Computed values

AlB2GaIn2N6 in P1, triclinic by GGA-PBEsol -> lowest optical phonon frequency at Γ (imaginary shown as negative) 116.8 cm-1, relative permittivity εr (electronic contribution, averaged over directions) 5.926, isotropically averaged refractive index n(λ → ∞) 2.434
CeAg2In in Fm-3m by SevenNet-0 (machine-learned potential) -> lowest optical phonon frequency at Γ (imaginary shown as negative) 81.62 cm-1
Bi2O5Sn in Cmc2_1, orthorhombic by r2SCAN meta-GGA -> lowest optical phonon frequency at Γ (imaginary shown as negative) 59.44 cm-1
NiOSc2 in R3m, rhombohedral by r2SCAN meta-GGA -> lowest optical phonon frequency at Γ (imaginary shown as negative) 143.1 cm-1
BiF6NO2 in Cmmm, orthorhombic, at p = 3 GPa by SevenNet-l3i5+D3(BJ) (machine-learned potential) -> lowest optical phonon frequency at Γ (imaginary shown as negative) -49.12 cm-1
CsRbScInO4 in P2/m by r2SCAN+D3(BJ) -> lowest optical phonon frequency at Γ (imaginary shown as negative) 63.60 cm-1, relative permittivity εr (electronic contribution, averaged over directions) 3.961, isotropically averaged refractive index n(λ → ∞) 1.990
CdF2I2Rb2 in I4/mmm, tetragonal by GGA-PBEsol -> lowest optical phonon frequency at Γ (imaginary shown as negative) 35.11 cm-1, relative permittivity εr (electronic contribution, averaged over directions) 3.414, isotropically averaged refractive index n(λ → ∞) 1.848, optical birefringence (extraordinary minus ordinary) 0.156
CGaSc2 in R3m, rhombohedral by PET-MAD-S 1.6 (machine-learned potential) -> lowest optical phonon frequency at Γ (imaginary shown as negative) 72.02 cm-1
TiAl3-type Ga3Nb, +1.6% [001] uniaxial strain, lateral dimensions fixed by HSEsol -> lowest optical phonon frequency at Γ (imaginary shown as negative) 90.20 cm-1
HfS2Se2Sn in Cm, monoclinic, uniaxial [001] strain of -3% by r2SCAN+D3(BJ) -> lowest optical phonon frequency at Γ (imaginary shown as negative) 52.50 cm-1
SrAl2P2 in P63/mmc by r2SCAN meta-GGA -> lowest optical phonon frequency at Γ (imaginary shown as negative) 57.22 cm-1
CuIn4 in Pm-3m, cubic by SOGGA -> lowest optical phonon frequency at Γ (imaginary shown as negative) -29.48 cm-1